Calculated properties

Q: What does HSE06-D3(BJ)//r²SCAN+rVV10 give for the reaction [C6H5O3P]H* + MoCl5 → [C6H5O3P]MoCl4* + HCl at a full inhibitor layer of phenylphosphonic acid (bound by PhPO3H2 + OH* → PC6H6O3* + H2O; 3.4 per nm²), less one molecule per cell, on amorphous SiO2 with 4.1 OH/nm² (A = 1.45 nm² per cell) (remark: not checked against measurements; a chelated product may be lower; one patch of a glass that a learned potential made; the slab has a lower form)?
A: The overall reaction energy, separated reactants to separated products is 0.40 eV.

Task: estimate the CCSD(T)//ωB97X-D3(BJ) result for the gas-phase DEA reaction SnOBr + e⁻ → SnBr + O⁻ (remark: not checked against measurements).
Answer: thermodynamic energy threshold E_thr at 0 K 1.94 eV